Formula  Symmetry  System  Method  Remark  ΔEf [eV]
VTaO4  P2/c  neutral Ta interstitial (Ta_{i}), 24-atom cell, chemical potentials of the pure elements  r2SCAN  doubtful  1.01
RaSrBr4  R-3m  neutral Ra interstitial (Ra_{i}), 24-atom cell, chemical potentials of the pure elements  PBEsol  -  1.75
HfTa2Si2  P4/mbm  neutral Ta vacancy (VTa), 30-atom cell, chemical potentials of the pure elements  SevenNet-0 (machine-learned potential)  -  2.21
VMo2TaS8  P3m1  neutral Ta on the Mo site (Ta_{Mo}) (site 2 of 2), 36-atom cell, chemical potentials of the pure elements  rVV10  -  -0.53
BSF  P2_1/m  neutral F vacancy (VF), 24-atom cell, chemical potentials of the pure elements  SevenNet-l3i5 (machine-learned potential)  doubtful: it includes the strain energy of another functional's geometry  4.49
FeCo3Pt4  I4/mmm  neutral Pt on the Fe site (PtFe), 32-atom cell, chemical potentials of the pure elements  MACE-MPA-0 (machine-learned potential)  -  0.62
Hf2S3  R-3  neutral Hf vacancy (VHf) (site 1 of 3), 30-atom simulation cell, S-rich chemical potentials  HSE06  doubtful: it includes the strain energy of another functional's geometry  -3.28
VMoIr6  P-6m2  neutral Mo-on-Ir antisite (site 2 of 2), 24-atom cell, from the pure elements  PBEsol  -  0.48
NbMo2Si6  C222  neutral Nb on the Mo site (NbMo), 36-atom cell, chemical potentials of the pure elements  HSE06  doubtful: it includes the strain energy of another functional's geometry  -0.39
Ti3AgS6  P-31c  neutral Ag on the Ti site (AgTi) (site 1 of 2), 40-atom cell, chemical potentials of the pure elements  LDA  doubtful: it includes the strain energy of another functional's geometry  5.31
ZrNi5Al4  P4/mmm  neutral Ni vacancy (site 3 of 3), 40-atom cell, from the pure elements  LDA  doubtful: it includes the strain energy of another functional's geometry  1.50
Sn2Si6C5Ge3  Pm  neutral Si vacancy (VSi) (site 6 of 6), 32-atom cell, chemical potentials of the pure elements  r2SCAN  -  0.60